When potassium trithiostannate (Pnma, #62) is calculated with r2SCAN+rVV10, the calculated band-gap energy is 1.22 eV. When ordered MnCo2Ge0.5Si0.5 (P4/mmm, #123) is calculated with DFT (r2SCAN), the shear modulus of elasticity is 119 GPa and the Young's modulus of elasticity is 303 GPa. When GeMoO4 (P213, #198) is calculated with DFT (r2SCAN), the density is 4.02 g/cm3, the E_compound − E_competing phases is 177 meV/atom and the cohesive energy (E_coh) is 5.27 eV/atom. We ran r2SCAN+rVV10 on ZrRhCoTe6 (Cm, #8) and found that its cell volume per atom is 25.9 Å³/atom.